{"formula": "chalcopyrite ZnGeP2", "sg": "I-42d", "case": "+0.5% uniaxial strain along [001]", "lab value": "unstrained ZnGeP2 (I-42d): band gap 2.2 eV", "xc": "r²SCAN+D3(BJ)", "calculated VBM–CBM gap [eV]": 1.42}
{"formula": "alpha-NaAlO2", "sg": "R-3m", "lab value": "NaAlO2 (Pna21): refractive index 1.566 (at 589 nm)", "xc": "PBE", "lowest zone-center optical phonon frequency (negative if imaginary) [cm-1]": 189.5, "mean clamped-ion dielectric constant": 2.972, "orientationally averaged refractive index in the long-wavelength limit": 1.724, "refractive index difference ne − no": -0.065}
{"formula": "CdIn2GeO6", "sg": "R3", "xc": "PBEsol", "volume [Å3/atom]": 12.1}
{"formula": "LuYLa₂O₆", "sg": "No. 6", "case": "-3.6% uniaxial strain along [010]", "xc": "PBE", "remark": "doubtful", "electron effective mass m* [m₀]": 1.30}